Crystal	Space group	Case	Functional	Result	measured
cubic Co$_7$Pt	Fm-3m, no. 225	-	r²SCAN	mean atomic volume 11.5 Å^3/atom	-
monoclinic Ca$_3$Cr$_2$O$_8$	C2/c, no. 15	-	GGA-PBEsol	modulus of rigidity 37 GPa; tensile modulus 99 GPa	-
cubic Sc$_3$Se$_4$	Pm-3m, no. 221	-	r²SCAN	volumetric mass density 4.75 g/cm³; signed distance to the hull of all other phases (positive above) 126 meV atom⁻¹; cohesive energy per atom 5.01 eV atom⁻¹; density of states at the Fermi level 0.25 per eV per atom	-
Mg2CdZnSe4	I-42m	(102) surface	r²SCAN+rVV10	IP 6.24 eV	-
trigonal Ti$_2$NbTe$_6$	P-31m, no. 162	-	rev-vdW-DF2	enthalpy of formation -0.60 eV atom⁻¹	-
monoclinic Pt$_2$SiS$_6$	C2/m, no. 12	-	r²SCAN+rVV10	lattice thermal conductivity along the a axis at 300 K from the Boltzmann transport equation with r2SCAN 3.20 W/(m K); lattice thermal conductivity along the b axis at 300 K (BTE, r2SCAN) 63.77 W/(m K); c-axis phonon thermal conductivity κ$_{ph}$ at T = 300 K (Boltzmann transport equation, r²SCAN meta-GGA) 29.33 W/(m K); phonon MFP at 50% of cumulative κ$_L$ at 300 K from the Boltzmann transport equation with r2SCAN 127.8 nm; isotope-pure κ$_{ph}$ at T = 300 K, averaged over directions (BTE, r2SCAN) 36.79 W/(m K); four-phonon contribution to the total scattering rate of heat-carrying phonons at 300 K (BTE, r2SCAN) 3.7 %	-
cubic KBaHgAs	F-43m, no. 216	-	HSE	calculated band gap 1.11 eV	-
hexagonal Mg$_3$Al$_4$C$_4$S	P6$_3$/mmc, no. 194	-	HSE	calculated band gap 1.64 eV	-
Hf24N23	P31m	-	r²SCAN	calculated band gap 0.00 eV	-
monoclinic CsWOF$_6$	Cm, no. 8	(10-2) face	r²SCAN+rVV10	surface formation energy 0.23 J/m^2	-
cubic perovskite SrSiO$_3$	-	-	r²SCAN0	static dielectric constant κ 18.4	SrSiO3 (C2/c): static permittivity = 7 (approximate value)
hexagonal Y$_2$CF$_2$	P6$_3$mc, no. 186	-	r²SCAN	enthalpy of formation -2.68 eV atom⁻¹	-
tetragonal ordered Th$_2$Ge$_{0.5}$Si$_{0.5}$	I422, no. 97	-	r²SCAN	enthalpy of formation -0.59 eV atom⁻¹	-
triclinic Zn$_8$(NH$_2$)$_8$ClF$_7$	P1, no. 1	-	r²SCAN	calculated E$_g$ (direct) 3.48 eV	-
tetragonal Sc$_4$Hf$_2$TaWOs$_8$	P4/mmm, no. 123	-	r²SCAN	calculated band gap 0.00 eV	-
cubic Mo$_2$O$_3$	Ia-3, no. 206	-	r²SCAN+U	enthalpy of formation -1.84 eV atom⁻¹	-